{"formula": "RbYCr₂O₆", "sg": "P4/mmm", "case": "spins ferromagnetic", "xc": "GGA-PBE", "unit-cell parameter a [angstrom]": 3.896, "c [angstrom]": 7.424, "ρ [g/cm3]": 5.516, "⟨dNN⟩ [angstrom]": 2.055}
{"formula": "K₂Sr₃La₂O₇", "sg": "Immm", "xc": "GGA-PBEsol", "unit-cell parameter a [angstrom]": 3.758, "b [angstrom]": 4.971, "c [angstrom]": 27.13, "ρ [g/cm3]": 4.788, "⟨dNN⟩ [angstrom]": 2.404, "minimum distance from O to its nearest neighbors [angstrom]": 2.288}
{"formula": "La₃CrO₆", "sg": "Cmc2₁", "xc": "PBE+U", "unit-cell parameter a [angstrom]": 9.439, "b [angstrom]": 11.86, "c [angstrom]": 5.788}
{"formula": "NaFeMnO₄", "sg": "Imma", "case": "-0.75% uniaxial strain along [001]", "xc": "GGA-PBE", "unit-cell parameter a [angstrom]": 5.948, "b [angstrom]": 6.140, "c [angstrom]": 8.713, "ρ [g/cm3]": 4.128, "⟨dNN⟩ [angstrom]": 1.976, "minimum distance from Na to its nearest neighbors [angstrom]": 2.148}